Calculated properties

* interstitial F in amorphous Ga-Zn oxide (Ga:Zn = 2:1), at a site where it rests at charge -1 as a fluoride ion, with F bonded to Ga at 1.96 Å, Zn at 1.99 Å, Fermi level at the conduction band minimum, against ½F2: HSE06 (relaxed in HSE06) (remark: a learned potential made the glass; not checked against measurements; one site in one model) formation energy of the defect in the -1 charge state -3.37 eV
* CH2C(CH2)NCH(ads) on CoSi2(111) with Si termination: optB88-vdW//rev-vdW-DF2 (remark: the same calculation in rev-vdW-DF2 missed its lab check) formation energy w.r.t. CH4(g) + NH3(g) + H2(g) 4.65 eV
* interstitial fluorine in low-density amorphous InGaZnO4 (4.75 g/cm³), fluoride site at q = -1, bond lengths F–Zn 1.95 Å and F–In 2.25 Å, EF at the CBM, referenced to ½F2: HISS (remark: a learned potential made the glass; not checked against measurements; one site in one model) formation energy of the defect in the -1 charge state -3.48 eV
* fluorine interstitial (F_i) in a-In-Ga-Zn-O with In:Ga:Zn = 5:1:6, mean over 3 sites with 1 In + 1 Zn around the defect's anion, Fermi level at the conduction band minimum, against ½F2: HSE06 (remark: a learned potential made the glass; not checked against measurements) formation energy of the defect in the -1 charge state -2.88 eV
* AlH(N(CH3)3) adsorbed on Al-terminated γ-TiAl(110): optB88-vdW//rev-vdW-DF2 (remark: the same calculation in rev-vdW-DF2 missed its lab check) formation energy w.r.t. Al(s) + CH4(g) + NH3(g) + H2(g) 1.22 eV
* CuO(dmap) adsorbed on Cu(111), dmap: 1-dimethylamino-2-propoxide: rev-vdW-DF2 (remark: this method missed its lab check) ΔE_form, energy zero set by solid Cu and CH4, H2O, NH3 and H2 gases 4.65 eV
* H_i in the interfacial region of Si3N4 on Si(001), 0.2 Å into the Si from interface 2, bonded to 1 N at charge +1, bonded to 1 Si at charge -1, Fermi level at the VBM of Si, against H2 molecules: r2SCAN (remark: one site in one model; includes a wider rearrangement of the stack; not checked against measurements) formation energy, charge state -1 1.60 eV
* intact O2 molecule in the interstitial space of amorphous In–Ga–Zn oxide (In/Ga/Zn = 1/3/2), void-adjacent site where it sits as triplet O2 in charge state 0, neither O bonded to a metal, EF at the CBM, relative to O2 gas: HSE06 (remark: a learned potential made the glass; not checked against measurements, and a related check on crystals missed; without dispersion; one site in one model) formation energy of the defect in the 0 charge state 0.83 eV, formation energy of the defect in the -1 charge state 0.59 eV, formation energy of the defect in the -2 charge state 0.14 eV
* an O vacancy holding one H in amorphous In-Ga oxide (In:Ga = 1:1), mean over sites, Fermi level at the conduction band minimum, against ½O2 and ½H2: HSE06 (remark: a learned potential made the glass; not checked against measurements) formation energy of the defect in the +1 charge state 3.24 eV
* Rh(C2H4)2Cp adsorbed on Rh(111): r2SCAN+rVV10//rev-vdW-DF2 (remark: the same calculation in rev-vdW-DF2 missed its lab check; the slab's lower magnetic state isn't used) formation energy (against Rh(C2H4)2Cp(g)) -1.77 eV, ΔEf (vs. Rh(s), CH4(g), H2(g)) 9.74 eV
* cyclo[C(CHCH)CHCHCHCHCH] surface species on molybdenum (110): rev-vdW-DF2 (remark: this method missed its lab check) formation energy w.r.t. CH4(g) + H2(g) 5.28 eV
* Mo(CH3C(CH2)(CH3)N)((CH3)3CN)(N(CH3)2)2 adsorbed on Si-terminated Mo3Si(110): RPBE//rev-vdW-DF2 (remark: the same calculation in rev-vdW-DF2 missed its lab check) formation energy w.r.t. Mo(s) + CH4(g) + NH3(g) + H2(g) 13.52 eV